Cu2HgMnSe4 in I-42m; r²SCAN; ρλ along the worst axis 37.9 ×10⁻¹⁶ Ω m²; spin polarization P of the electric current 100 %
ZrAgB in Cmcm; r²SCAN; ρλ along the worst axis 55.9 ×10⁻¹⁶ Ω m²